the reaction TiCp2* → Ti(Cp)* + (Cp)* on N/Ti-terminated TiN(100) / rev-vdW-DF2 (remark: this method missed its lab check; the saddle has no imaginary mode on a rigid slab; DFT didn't follow the whole path) / barrier height from the adsorbed reactant to the transition state: 0.57 eV
m-ZrO₂(1̄11), clean surface, ligand transfer O* + SiF4 → O-SiF3* + F*, which hands F to a top Zr atom (originally bonded to 6 O), 1.33 nm² surface cell / HSE06-D3(BJ)//r²SCAN+rVV10 (remark: not checked against measurements; a higher saddle may lie on the way; the saddle covers only a later part of the step) / reaction barrier with respect to the adsorbed reactant: 0.11 eV / energy of the transition state relative to the isolated reactants: -1.86 eV
AlN(101̄0), clean surface, gain peak (mostly the antisymmetric C-H stretch of CH3 bonded to N; the 4th highest in wavenumber of 4 such) in the infrared difference spectrum (after less before, reacting groups only, field normal to the surface, 20 cm-1 line width) of the step Hf(NMe2)4 → Hf(NMe2)3* + NMe2*, cell area 0.9 nm² / r²SCAN+rVV10 (remark: not checked against measurements; the product may have lower forms) / IR intensity gain per cell, expressed as a single line of equal peak height: 44 km/mol
reaction Ir(CH2CHCHCH2)(Cp)* + O* → Ir(cyclo[CCHCHCHCH])(CH2CHCHCH2)* + OH* on Ir(211) precovered with 7.7 O per nm², surface cell area 1.82 nm² / harmonic transition-state theory on RPBE//rev-vdW-DF2 (remark: may be too fast, as any rise to the separated fragments isn't counted) / log10 of the forward rate coefficient in s⁻¹ per surface site at 200 °C, for unit coverages of the reactants: 2.1 / log10 of the forward rate coefficient in s⁻¹ per surface site at 300 °C, for unit coverages of the reactants: 3.9 / log10 of the forward rate coefficient in s⁻¹ per surface site at 400 °C, for unit coverages of the reactants: 5.1
6-atom Ta cluster on β-Si₃N₄(101̄0) with 4.5 NH₂ and 4.5 NH per nm², lowest-energy geometry found, no chemical reaction with the support / rev-vdW-DF2 (remark: the same calculation in r2SCAN+rVV10 missed its lab check; rests on an intact structure that is metastable against reacting with the surface) / average adatom–adatom binding energy per atom of the cluster, isolated-adatom reference (positive = attractive): 3.78 eV / E/atom above the bulk metal: 2.66 eV / energy released per atom on forming the adsorbed cluster from free gas-phase atoms (positive if exothermic): 5.60 eV / energy required to break up into separate 4- and 2-atom clusters on the surface: 5.93 eV / energy required to break up into separate 3- and 3-atom clusters on the surface: 5.57 eV
B4 ZnO, Rh atom occupying a Zn lattice site (RhZn), neutral charge state, spin magnetic moment 3 μB / HSE / rhodium–oxygen distance for the 3 closest oxygen neighbors: 2.12 angstrom / k_stretch(Rh–O) for the 3 nearest O atoms: 6.3 eV/Å² / d(Rh–O) for the 4th nearest O atom: 2.14 angstrom / bond-stretching force constant k between Rh and its 4th closest O atom: 5.5 eV/Å²
NbN in P-6m2, interstitial Ag / RPBE on r²SCAN geometries (remark: not checked against measurements; a lower, disordered structure isn't counted) / E_sol(Ag) vs. bulk Ag: 12.89 eV
gaseous WCp(CO)2(NO), name: dicarbonyl(cyclopentadienyl)(nitrosyl)tungsten / G0W0@ωB97X-D3(BJ)//ωB97X-D3(BJ) (remark: not checked against measurements) / BE of occupied level 1 (levels counted from the highest, degeneracies grouped): 7.7 eV / BE of occupied level 2 (levels counted from the highest, degeneracies grouped): 8.1 eV / BE of occupied level 3 (levels counted from the highest, degeneracies grouped): 8.3 eV / BE of occupied level 4 (levels counted from the highest, degeneracies grouped): 10.2 eV / BE of occupied level 5 (levels counted from the highest, degeneracies grouped): 13.8 eV / BE of occupied level 6 (levels counted from the highest, degeneracies grouped): 14.0 eV
aqueous oxidation of the Si-Ge bond of Si(OH)-Ge at a corner of a ten-atom cage cut from silicon and capped with H, as on a (111) face, with Si elsewhere (a cluster model of SiGe) by peracetic acid, 1 M etchant, +3 explicit H2O, multi-step oxidation / ωB97M-V/SMD//B3LYP-D4 (remark: this method missed its lab check) / electronic complexation energy (reactant complex minus separated reactants): -46.0 kJ mol⁻¹ / electronic energy change from the isolated reactants to the first TS (silicon–oxygen bond formation and hydrogen transfer): 6.6 kJ mol⁻¹ / adduct-intermediate electronic energy measured from the reactants at infinite separation: -1.7 kJ mol⁻¹ / electronic energy of the second transition state relative to the separated reactants, Ge-O forms, Si-Ge breaks and O-O breaks: 23.3 kJ mol⁻¹ / relative electronic energy of the product complex (separated reactants set to zero): -488.5 kJ mol⁻¹
Ru in P63/mmc, Al-B pair (Al on Ru's site and interstitial B), 96-site supercell, 3.56 Å apart, sharing 2 host neighbours, B beside 6 Ru / r²SCAN / nearest B–Ru separation: 2.00 angstrom
amorphous ternary oxide containing indium and gallium in a mole ratio of 3 to 1, In atom (bonded to 5 O; 2.88 Å from the defect) at interstitial H (charge -1; as H on metal; nearest metals In at 1.7 Å, In at 2.1 Å, In at 2.9 Å, Ga at 3.0 Å and In at 3.6 Å) / LAK on r²SCAN geometries (remark: such values missed their lab check, which had only other elements; a learned potential made the glass; usually not the lowest form at this charge; includes a lasting rearrangement of the glass) / ¹¹⁵In quadrupolar coupling constant C_Q: 294 MHz
Re on Ti's site in amorphous TiSi, mean over sites / PBEsol on r²SCAN geometries (remark: not checked against measurements; a learned potential made the glass; some hops differ from the host atom's; sites were chosen for an easy hop of the host's atom) / vacancy binding energy, Eb, with a neighbouring Ti vacancy (positive if attractive): -0.24 eV / activation energy of the vacancy hop relative to that of Ti itself (difference in barriers minus vacancy binding): 0.54 eV
Al₂Sc in Fd3̄m, suspended (111)-oriented film, 1.53 nm in thickness,, 13 atomic planes, both surfaces ending in Al 1.64 Å above the adjacent Sc plane as cut / PBEsol on rescaled r²SCAN geometries (remark: this method missed its lab check on elements' work functions) / work function Φ: 4.34 eV
a-InGaZnO (In:Ga:Zn = 1:3:6), O atom (bonded to 1 In, 2 Ga and 1 Zn; 3.97 Å from the defect) at interstitial H (charge +1; as a hydroxyl; nearest metals Zn at 2.4 Å, Zn at 2.4 Å, Zn at 2.5 Å, In at 2.8 Å and Ga at 2.8 Å) / HSE06 on r²SCAN geometries (remark: such values missed their lab check; a learned potential made the glass; includes a lasting rearrangement of the glass) / ¹⁷O quadrupole coupling constant (C_Q): -2.09 MHz
surface obtained from clean α-Al₂O₃(11̄02) by exchanging 6.6 O/nm² for 2 Cl apiece, 1.22 nm² surface cell / rev-vdW-DF2//r²SCAN+rVV10 (remark: a rebuilt layer, which a real surface needn't reach) / vacuum level shift relative to the unmodified surface, referenced to the electrostatic potential deep in the slab: 2.17 eV
RuCp2 adsorbed on bare TiC(100), coverage 0.82 per nm², intact / r²SCAN+rVV10 / Bader charge on the adsorbate (net, positive for electron loss): -0.01 e / adsorption-induced work function change: -0.46 eV